sarcopside-type Ni3P2O8, +1% axial strain in the [010] direction by PET-OMat-S (machine-learned potential) => strain energy per atom 0.609 meV/atom, stress along the uniaxial loading direction (positive for tension) 1.783 GPa
In3Al2GaSe6, two-dimensional (2D) nanosheet, +1.5% in-plane biaxial strain by DFT-PBEsol => strain energy per atom 3.346 meV/atom, average in-plane stress (tensile positive) 1.122 N/m
CaBaHfZrO6 (space group Pm), +1% uniaxial strain along [100] by DFT-PBEsol => strain energy per atom 0.692 meV/atom, stress along the uniaxial loading direction (positive for tension) 1.747 GPa
beta-PtO2 (space group Pnnm), +2.4% biaxial strain in the (001) plane by DFT-PBEsol => strain energy per atom 13.64 meV/atom, mean in-plane stress σ∥ (positive = tensile) 8.319 GPa